PBEsol+D3 predicts that tetragonal CO₂ [P4₂/mnm, #136] (P = 1 GPa) has a lowest zone-centre optic mode frequency (negative when imaginary) of 114.2 1/cm. SevenNet-0 (machine-learned potential) gives hexagonal Hf₂Co₃Ge [P6₃/mmc, #194] a lowest zone-centre optic mode frequency (negative when imaginary) of 58.31 1/cm. DFT-r2SCAN predicts that tetragonal Sr₂Ti₂Sb₂OF₂ [I4/mmm, #139] has a lowest zone-centre optic mode frequency (negative when imaginary) of 77.17 1/cm. PET-OMat-S (machine-learned potential) predicts that tetragonal Rh₃Ni₃Ru₂Al₈ [P4mm, #99] has a lowest zone-centre optic mode frequency (negative when imaginary) of 99.79 1/cm. DFT-r2SCAN gives rhombohedral W₆Cu₇ [R3̄m, #166] a lowest zone-centre optic mode frequency (negative when imaginary) of 87.57 1/cm. HSE06+D3(BJ) predicts that coronene (C₂₄H₁₂) (P = 1 GPa) has a lowest zone-centre optic mode frequency (negative when imaginary) of 43.93 1/cm. DFT-PBEsol gives trigonal Ag₂SnSTe₂ [P3m1, #156] a lowest zone-centre optic mode frequency (negative when imaginary) of 26.78 1/cm. DFT-HSE06 gives cubic IrRh₇ [Fm3̄m, #225] a lowest zone-centre optic mode frequency (negative when imaginary) of 126.6 1/cm. MACE-MPA-0 (machine-learned potential) gives BiAlPAs [Cm] a lowest zone-centre optic mode frequency (negative when imaginary) of 27.46 1/cm. SevenNet-l3i5 (machine-learned potential) gives trigonal LuZrSbO₆ [P312, #149] a lowest zone-centre optic mode frequency (negative when imaginary) of 79.40 1/cm. r²SCAN+D3(BJ) gives rhombohedral C₁₂H₁₂CrO₆ [R3, #146] (P = 0.5 GPa) a lowest zone-centre optic mode frequency (negative when imaginary) of 76.13 1/cm. SevenNet-0 (machine-learned potential) predicts that LaCdPTe [R-3m] has a lowest zone-centre optic mode frequency (negative when imaginary) of 24.99 1/cm. DFT-PBEsol gives W2Ru5Ni [Amm2] a lowest zone-centre optic mode frequency (negative when imaginary) of 104.4 1/cm. MACE-MPA-0+D3(BJ) (machine-learned potential) predicts that triclinic C₁₀H₂CuF₁₂O₄ [P1̄, #2] (P = 4 GPa) has a lowest zone-centre optic mode frequency (negative when imaginary) of 44.16 1/cm. SevenNet-0 (machine-learned potential) predicts that PbIn2SnO6 [R-3] has a lowest zone-centre optic mode frequency (negative when imaginary) of 38.77 1/cm. MACE-MPA-0 (machine-learned potential) predicts that tetragonal Ca₃HfSnO₇ [I4mm, #107] has a lowest zone-centre optic mode frequency (negative when imaginary) of -137.3 1/cm. MACE-MPA-0 (machine-learned potential) predicts that rhombohedral HgZn₆Te₇ [R3m, #160] has a lowest zone-centre optic mode frequency (negative when imaginary) of 19.08 1/cm. PET-OMat-S (machine-learned potential) predicts that trigonal PdRu₆Sn₄ [P3m1, #156] has a lowest zone-centre optic mode frequency (negative when imaginary) of 38.75 1/cm. MACE-MPA-0 (machine-learned potential) gives Nb8Ni [I4/mmm] a lowest zone-centre optic mode frequency (negative when imaginary) of 79.72 1/cm. PET-MAD-S 1.6 (machine-learned potential) predicts that monoclinic Ba₃Hg₄Ge₂ [C2/m, #12] has a lowest zone-centre optic mode frequency (negative when imaginary) of 27.22 1/cm. SevenNet-0 (machine-learned potential) gives Zn2Hf7O16 [R-3] a lowest zone-centre optic mode frequency (negative when imaginary) of 62.40 1/cm. r²SCAN+D3(BJ) predicts that orthorhombic CIN [Pmmn, #59] has a lowest zone-centre optic mode frequency (negative when imaginary) of 41.90 1/cm, a mean high-frequency relative permittivity of 2.986 and an isotropically averaged refractive index n(λ → ∞) of 1.728. SevenNet-0 (machine-learned potential) gives orthorhombic HfRuGa₂ [Cmcm, #63] (remark: doubtful: it relaxed to a cell whose proportions differ from the given one's by over 8%) a lowest zone-centre optic mode frequency (negative when imaginary) of -32.29 1/cm. PET-MAD-S 1.6 (machine-learned potential) gives tetragonal AgCuIn [I4/mmm, #139] a lowest zone-centre optic mode frequency (negative when imaginary) of 52.98 1/cm.